First-principles data

Task: estimate the r²SCAN on r²SCAN+rVV10 geometries result for an unsupported ultrathin film of rutile-phase TiO2 (P42/mnm) consisting of 6 cation planes parallel to (100) (2×2 cell, with 5 HF taken up on each face per 54 Å² cell) (remark: not checked against measurements; some molecules are loosely bound and turn easily; sensitive to the arrangement of H).
Answer: magnitude of the difference between its faces' vacuum levels 0.01 eV